Calculated properties

r2SCAN predicts that Heusler ScPd2Sn in Fm-3m has a formation energy from the elements of -0.90 eV per atom.
r2SCAN+D3(BJ)-ATM+SOC gives Cs5RbAu4I2 in C2/m a formation energy from the elements of -0.77 eV per atom.